ordered Sr0.5Ca0.5CO3 (Pmc2_1) by the RPA on formation and cohesion (on r²SCAN's orbitals) => cohesive energy by the RPA 5.65 eV per atom, formation energy by the RPA -2.45 eV per atom